Calculated properties

Q: What does r²SCAN give for lanthanum substituted for titanium in a stack of orthorhombic Hf0.5Zr0.5O2 sandwiched between TiN(111) electrodes with 5.6 extra oxygen atoms per square nanometer (at interface 1, in the electrode monolayer next to the oxide, with 3 N–defect and 3 O–defect bonds, 6.3×10¹³ cm⁻²) (remark: one site in one model)?
A: The shortest bond length of the La atom, to O is 2.37 Å and the qB(La), the net Bader charge is 1.43 e.

Q: What does r²SCAN give for La on Ti's site in a stack of monoclinic HfO2(010) between TiN(001) electrodes (1.0 Å from the electrode's outer plane at interface 1, at a site bonded to 5 N + 1 O, 9.4×10¹³ per cm²) (remark: one site in one model)?
A: The shortest bond length of the La atom, to O is 2.29 Å and the qB(La), the net Bader charge is 1.95 e.